{"formula": "a-Pb0.44La0.29Te0.27O1.415", "xc": "r²SCAN+rVV10", "remark": "a learned potential made the glass", "density [g/cm³]": 6.595, "Young's modulus [GPa]": 33.1, "mean coordination of the cations": 4.83, "mean bond length [Å]": 2.328, "formation energy [eV/atom]": -1.97}
{"formula": "amorphous silicon aluminum hafnium oxynitride (Al/(Si+Al+Hf) = 0.31, Hf/(Si+Al+Hf) = 0.29, N/(N+O) = 0.13)", "xc": "r²SCAN+rVV10", "remark": "a learned potential made the glass", "density [g/cm³]": 4.832, "Young's modulus [GPa]": 120, "mean coordination of the cations": 4.73, "mean bond length [Å]": 1.870, "formation energy [eV/atom]": -2.95}
{"formula": "amorphous Nb52Bi30La18 oxide", "xc": "r²SCAN+rVV10", "remark": "a learned potential made the glass", "density [g/cm³]": 6.182, "Young's modulus [GPa]": 70.4, "mean coordination of the cations": 6.07, "mean bond length [Å]": 2.200, "formation energy [eV/atom]": -2.68}
{"formula": "a-Ge0.53Ti0.22Zr0.19Nb0.06O2.03", "xc": "r²SCAN+rVV10", "remark": "a learned potential made the glass", "density [g/cm³]": 4.175, "Young's modulus [GPa]": 74.7, "mean coordination of the cations": 4.87, "mean bond length [Å]": 1.895, "formation energy [eV/atom]": -2.48}
{"formula": "Ta0.76Mo0.24 amorphous alloy", "xc": "r2SCAN meta-GGA", "remark": "a learned potential made the glass", "density [g/cm³]": 14.80, "mean coordination": 12.8, "mean bond length [Å]": 2.973, "formation energy [eV/atom]": 0.160}
{"formula": "amorphous Sb12As8Ge7S73", "xc": "r²SCAN+rVV10", "remark": "a learned potential made the glass", "density [g/cm³]": 3.003, "Young's modulus [GPa]": 14.2, "mean coordination": 2.37, "mean bond length [Å]": 2.286, "formation energy [eV/atom]": -0.0954}
{"formula": "a-Si0.69Mg0.31O1.69", "xc": "r²SCAN+rVV10", "remark": "a learned potential made the glass", "density [g/cm³]": 2.525, "Young's modulus [GPa]": 78.8, "mean coordination of the cations": 4.19, "mean bond length [Å]": 1.760, "formation energy [eV/atom]": -2.96}
{"formula": "a-In0.19Se0.54S0.27", "xc": "r²SCAN+rVV10", "remark": "a learned potential made the glass", "density [g/cm³]": 4.295, "Young's modulus [GPa]": 20.0, "mean coordination": 2.84, "mean bond length [Å]": 2.515, "formation energy [eV/atom]": -0.205}
{"formula": "a-Hf0.47Ti0.27Al0.26O1.87", "xc": "r²SCAN+rVV10", "remark": "a learned potential made the glass", "density [g/cm³]": 6.662, "Young's modulus [GPa]": 145, "mean coordination of the cations": 5.78, "mean bond length [Å]": 2.003, "formation energy [eV/atom]": -3.48}
{"formula": "a-Sn0.55In0.31Ga0.14Ox", "xc": "r²SCAN+rVV10", "remark": "a learned potential made the glass", "density [g/cm³]": 6.490, "Young's modulus [GPa]": 116, "mean coordination of the cations": 5.59, "mean bond length [Å]": 2.073, "formation energy [eV/atom]": -1.79}
{"formula": "a-As0.19Se0.81", "xc": "r²SCAN+rVV10", "remark": "a learned potential made the glass", "density [g/cm³]": 4.334, "Young's modulus [GPa]": 13.3, "mean coordination": 2.20, "mean bond length [Å]": 2.393, "formation energy [eV/atom]": 0.0309}
{"formula": "a-Zr0.54Al0.23Sc0.23O1.77", "xc": "r²SCAN+rVV10", "remark": "a learned potential made the glass", "density [g/cm³]": 4.777, "Young's modulus [GPa]": 146, "mean coordination of the cations": 6.04, "mean bond length [Å]": 2.074, "formation energy [eV/atom]": -3.60}
{"formula": "amorphous silicon aluminum oxynitride (Al/(Si+Al) = 0.27, N/(N+O) = 0.2)", "xc": "r²SCAN+rVV10", "remark": "a learned potential made the glass", "density [g/cm³]": 2.610, "Young's modulus [GPa]": 118, "mean coordination of the cations": 4.02, "mean bond length [Å]": 1.692, "formation energy [eV/atom]": -2.57}
{"formula": "amorphous Si60B20P20 oxide", "xc": "r²SCAN+rVV10", "remark": "a learned potential made the glass", "density [g/cm³]": 2.179, "Young's modulus [GPa]": 43.9, "mean coordination of the cations": 3.83, "mean bond length [Å]": 1.566, "formation energy [eV/atom]": -2.72}
{"formula": "a-In0.66Ga0.19Sn0.15Ox", "xc": "r²SCAN+rVV10", "remark": "a learned potential made the glass", "density [g/cm³]": 6.527, "Young's modulus [GPa]": 107, "mean coordination of the cations": 5.46, "mean bond length [Å]": 2.100, "formation energy [eV/atom]": -1.82}
{"formula": "amorphous Si51Al31Y18 oxynitride with 15% N", "xc": "a learned potential", "density [g/cm³]": 3.129, "number density [atoms/nm³]": 77.11, "mean coordination of the cations": 4.551}
{"formula": "a-Ti0.78Zr0.22O2", "xc": "r²SCAN+rVV10", "remark": "a learned potential made the glass", "density [g/cm³]": 4.304, "Young's modulus [GPa]": 127, "mean coordination of the cations": 5.92, "mean bond length [Å]": 1.992, "formation energy [eV/atom]": -3.38}
{"formula": "a-Al0.68Ge0.19Si0.13O1.66", "xc": "r²SCAN+rVV10", "remark": "a learned potential made the glass", "density [g/cm³]": 3.354, "Young's modulus [GPa]": 121, "mean coordination of the cations": 4.55, "mean bond length [Å]": 1.790, "formation energy [eV/atom]": -2.86}
{"formula": "a-Zn0.56Ge0.24In0.2O1.34", "xc": "r²SCAN+rVV10", "remark": "a learned potential made the glass", "density [g/cm³]": 5.516, "Young's modulus [GPa]": 86.7, "mean coordination of the cations": 4.52, "mean bond length [Å]": 1.978, "formation energy [eV/atom]": -1.67}
{"formula": "a-Ge0.42Sb0.23Se0.35", "xc": "r²SCAN+rVV10", "remark": "a learned potential made the glass", "density [g/cm³]": 5.157, "Young's modulus [GPa]": 36.0, "mean coordination": 3.14, "mean bond length [Å]": 2.566, "formation energy [eV/atom]": -0.0301}
{"formula": "a-Ga0.13Ge0.09Se0.429S0.351", "xc": "a learned potential", "density [g/cm³]": 3.478, "number density [atoms/nm³]": 34.48, "mean coordination": 2.496}
{"formula": "a-In0.38Sn0.38Mg0.24O1.57", "xc": "r²SCAN+rVV10", "remark": "a learned potential made the glass", "density [g/cm³]": 6.134, "Young's modulus [GPa]": 121, "mean coordination of the cations": 5.59, "mean bond length [Å]": 2.102, "formation energy [eV/atom]": -1.99}
{"formula": "Fe0.56Co0.16Ni0.16B0.12 amorphous alloy", "xc": "r2SCAN meta-GGA", "remark": "a learned potential made the glass", "density [g/cm³]": 7.848, "mean coordination": 12.3, "mean bond length [Å]": 2.490, "formation energy [eV/atom]": 0.0447}
{"formula": "a-As0.35Sb0.25Te0.16S0.24", "xc": "r²SCAN+rVV10", "remark": "a learned potential made the glass", "density [g/cm³]": 4.846, "Young's modulus [GPa]": 21.7, "mean coordination": 2.65, "mean bond length [Å]": 2.579, "formation energy [eV/atom]": -0.00863}
{"formula": "amorphous silicon strontium barium oxynitride (Sr/(Si+Sr+Ba) = 0.14, Ba/(Si+Sr+Ba) = 0.07, N/(N+O) = 0.77)", "xc": "r²SCAN+rVV10", "remark": "a learned potential made the glass", "density [g/cm³]": 3.485, "Young's modulus [GPa]": 148, "mean coordination of the cations": 4.68, "mean bond length [Å]": 2.068, "formation energy [eV/atom]": -1.58}
{"formula": "amorphous Ta68Si24La8 oxide", "xc": "r²SCAN+rVV10", "remark": "a learned potential made the glass", "density [g/cm³]": 6.377, "Young's modulus [GPa]": 83.9, "mean coordination of the cations": 5.40, "mean bond length [Å]": 1.958, "formation energy [eV/atom]": -3.07}
{"formula": "amorphous Ge16Sb5Te71S8", "xc": "r²SCAN+rVV10", "remark": "a learned potential made the glass", "density [g/cm³]": 5.309, "Young's modulus [GPa]": 19.2, "mean coordination": 2.50, "mean bond length [Å]": 2.686, "formation energy [eV/atom]": 0.0319}
{"formula": "a-Sn0.29In0.28Zr0.25Ga0.18O1.77", "xc": "r²SCAN+rVV10", "remark": "a learned potential made the glass", "density [g/cm³]": 6.153, "Young's modulus [GPa]": 122, "mean coordination of the cations": 5.78, "mean bond length [Å]": 2.084, "formation energy [eV/atom]": -2.31}
{"formula": "a-Ga0.07Ge0.1Te0.53Se0.3", "xc": "r²SCAN+rVV10", "remark": "a learned potential made the glass", "density [g/cm³]": 5.130, "Young's modulus [GPa]": 18.4, "mean coordination": 2.50, "mean bond length [Å]": 2.601, "formation energy [eV/atom]": -0.0792}
{"formula": "a-Sn0.7Al0.3O1.85", "xc": "r²SCAN+rVV10", "remark": "a learned potential made the glass", "density [g/cm³]": 5.814, "Young's modulus [GPa]": 149, "mean coordination of the cations": 5.60, "mean bond length [Å]": 2.010, "formation energy [eV/atom]": -2.12}
{"formula": "amorphous Ge25Sb9Se66", "xc": "r²SCAN+rVV10", "remark": "a learned potential made the glass", "density [g/cm³]": 4.305, "Young's modulus [GPa]": 15.3, "mean coordination": 2.61, "mean bond length [Å]": 2.431, "formation energy [eV/atom]": -0.201}
{"formula": "Co0.87Hf0.07P0.06 amorphous alloy", "xc": "r2SCAN meta-GGA", "remark": "a learned potential made the glass", "density [g/cm³]": 9.397, "mean coordination": 12.4, "mean bond length [Å]": 2.545, "formation energy [eV/atom]": -0.0227}